DFT results

SCAN run on rhombohedral Na₄ZnAsP [R3m] finished: mean electron mass = 0.21 m_e